HSE06 hybrid DFT gives the (10-10) surface of Fe2Si (space group P-62m) (22.2 Å film) a net spin moment of 1.57 μB per atom.
DFT (PBEsol) predicts that Ti2Cu3Ga (space group P2/m) (remark: doubtful: it relaxed to a cell whose proportions differ from the given one's by over 8%) has a net spin moment of 0.27 μB per atom.
HSE06 hybrid DFT predicts that a (010) slab of monoclinic Cu2NiRh (space group C2/m) (6.4 Å film) has a net spin moment of 0.42 μB per atom.
r2SCAN meta-GGA gives a (100) slab of orthorhombic Ni3Pd2Co2 (space group Imm2) (6.4 Å film) a net spin moment of 1.05 μB per atom.
HSE06 hybrid DFT gives hexagonal Cu3Ti2Si (space group P63/mmc) a net spin moment of 0.49 μB per atom.
DFT (PBEsol) predicts that the (100) surface of VO2 (space group P-1) (9.2 Å film) has a net spin moment of 0.33 μB per atom.
BLYP gives the (110) surface of MnRh2Al3 (space group P4/mmm) (8.3 Å film) a net spin moment of 0.41 μB per atom.
DFT (PBEsol) predicts that tetragonal FeCuSr2O3S (space group P4/nmm) (remark: doubtful: a reported test of magnetic order or of stability may not show what is said of it) has a net spin moment of 0.53 μB per atom.
HSE03 predicts that a film, in (10-10) orientation, of PdGdSb (about 8 Å thick, with Au for the outermost Pd) has a net spin moment of 2.45 μB per atom.
DFT (PBEsol) gives the (11-20) surface of ZnReF6 (space group R-3) (12.9 Å film) a net spin moment of 0.38 μB per atom.
HSE06 hybrid DFT gives a (101) slab of tetragonal Pr2O2Te (praseodymium oxytelluride) (space group I4/mmm) (3.8 Å film) a net spin moment of 0.80 μB per atom.
DFT (PBEsol) gives the (11-20) surface of KMnVF6 (space group P312) (8.2 Å film) a net spin moment of 0.78 μB per atom.
HSE06 hybrid DFT predicts that a (100) slab of tetragonal Fe2MnB (space group I-4) (8.3 Å film) has a net spin moment of 2.28 μB per atom.
r2SCAN meta-GGA predicts that the (11-20) surface of V3Cr2Al2 (space group R-3m) (10.5 Å film) (remark: doubtful) has a net spin moment of 0.10 μB per atom.
HSE06 hybrid DFT predicts that a (001) slab of tetragonal Au8V (space group I4/mmm) (8.0 Å film) (remark: not the ground state) has a net spin moment of 0.35 μB per atom.
HSEsol predicts that tetragonal Pt2FeW (space group P4/mmm) has a net spin moment of 0.89 μB per atom.
HISS predicts that a (110) slab of cubic GaCoRuTa (space group F-43m) (6.4 Å film) has a net spin moment of 0.25 μB per atom.
r2SCAN meta-GGA predicts that a (101) slab of tetragonal Mn2BaGe2 (space group I4/mmm) (7.7 Å film) has a net spin moment of 1.02 μB per atom.
r2SCAN+D3(BJ)-ATM gives the (010) surface of TiTaO4 (space group P2/c) (11.3 Å film) a net spin moment of 0.17 μB per atom.
DFT (PBEsol) gives cubic Mn4C (space group Pm-3m) (remark: doubtful) a net spin moment of 0.03 μB per atom.
rVV10 gives an isolated sheet of triclinic CrGe2F6 (space group P-1) (2 layers) a net spin moment of 0.44 μB per atom.
r2SCAN meta-GGA gives a (11-20) film of TiCoAl2 (about 8 Å thick (on the ordered crystal's own axes), with Ga for the outermost Al) (remark: doubtful: the run may have ended in a false, metastable or unconverged electronic or spin state) a net spin moment of 0.54 μB per atom.
vdW-DF-cx gives a (010) slab of orthorhombic VAl2O5 (space group Cmcm) (9.3 Å film) a net spin moment of 0.12 μB per atom.
DFT (PBEsol) predicts that a (100) slab of monoclinic Pt2Fe2V (space group C2/m) (8.9 Å film) (remark: doubtful) has a net spin moment of 0.84 μB per atom.
DFT (PBEsol) predicts that a (100) slab of tetragonal Co2SrPAs (space group I4mm) (5.7 Å film) has a net spin moment of 0.09 μB per atom.
DFT (PBEsol) predicts that the (110) surface of RhNi4 (space group I4/m) (4.0 Å film) has a net spin moment of 0.77 μB per atom.
DFT (PBEsol) predicts that a (100) slab of tetragonal PtFe2Ta (space group I-4m2) (5.6 Å film) has a net spin moment of 1.08 μB per atom.
DFT-LDA gives tetragonal CoSc2Mg2 (space group I4/mmm) a net spin moment of 0.13 μB per atom.
r2SCAN meta-GGA predicts that the (110) surface of Nb5Cr4Fe (space group P4/mmm) (6.5 Å film) has a net spin moment of 0.79 μB per atom.
DFT-LDA predicts that a (100) slab of tetragonal Cr2YbSi2 (space group I4/mmm) (7.4 Å film) (remark: doubtful; 4f moments left out) has a net spin moment of 0.12 μB per atom.
DFT (PBEsol) gives tetragonal Ga2PtRh4Fe (space group P4/mmm) a net spin moment of 0.49 μB per atom.
BLYP+U predicts that thortveitite-type manganese(II) diarsenate (remark: not the ground state) has a net spin moment of 0.91 μB per atom.